Simulation summary

We ran DFT (PBE) on a neutral lanthanum-on-gold antisite defect in LaAu2Si2 (I4/mmm) (25-atom cell, from the pure elements) (remark: doubtful: the cell, or its vacuum, may be too small for this result) and found that its E_f is 1.7 eV.

When TiGe2O6 (C222) is calculated with MS2, the calculated band gap Eg is 4.5 eV.

We ran rev-vdW-DF2 on the LiBiSeTe(100) surface (Pmn21) (8.9 Å film) (remark: doubtful: it includes the strain energy of another functional's geometry) and found that its surface energy per unit area is 0.3 J m⁻².

We ran DFT (PBEsol) on the (100) surface of VSnO4 (Cmmm) (6.5 Å film) and found that its average nearest-neighbor distance is 1.880 Å, its distance between the top and bottom atomic planes of the slab is 6.404 Å and its closest atom–atom distance is 1.719 Å.

We ran DFT (PBEsol) on the ZrWN2(11-20) surface (P-6m2) (7.3 Å film) and found that its work function Φ is 2.9 eV.

We ran DFT (PBE) on the ordered Hf0.5Ti0.5O2(001) surface (C2/m) (13.0 Å film) and found that its ionisation energy is 8.4 eV.

We ran HSEsol on Ge3Si5 (Cm) and found that its calculated band gap Eg is 1.0 eV.

When the MnTiSb2(11-20) surface (P-3m1) (8.0 Å film) is calculated with DFT (PBEsol) (remark: doubtful: it includes the strain energy of another functional's geometry), the surface energy per unit area is 1.2 J m⁻².

We ran DFT (r2SCAN) on Mg2TiGeO6 (R3) and found that its calculated band gap Eg is 3.7 eV.

We ran revPBE on a neutral Nb vacancy in NbTi3Si4 (Pmmm) (32-atom cell) and found that its average DOS within approximately ±0.4 eV of the Fermi level is 0.645 states/eV per atom.

When silicon substituting for nitrogen (next to 1 Ga, 2 Mg and 1 Sn) in MgScGaSnN4 (Pm) (under +3.6% of biaxial strain in the (100) plane (on the ordered crystal's own axes), 1 in 16) is calculated with DFT (PBEsol), the calculated E_LUMO − E_HOMO is 0.070 eV.

When antimony substituting for silicon (6-fold site) in PdNiSi2 (P21/m) (1 in 16) is calculated with DFT (PBE), the unit-cell parameter a is 5.424 Å, the b lattice parameter is 3.470 Å, the c is 5.972 Å, the average distance from the dopant site to its 6 nearest neighbors is 2.582 Å and the lattice volume change on a per-atom basis is 2.650 %.